DFT results

We ran r²SCAN on Al-site Cu at the (110) generalized stacking fault, at the energy maximum along the [001] slip path, in ruthenium aluminide (RuAl) (Pm$\bar{3}$m) (remark: not checked against measurements; this method probably overstates the magnetism; the straight path's top, though a path that relaxes sideways is lower) and found that its ΔE$_{seg}$ (site adjacent to the fault plane, nearest position, negative = segregation favored) is 0.344 eV and its segregation energy at the lowest-energy site near the fault (negative = bound) is 0.012 eV.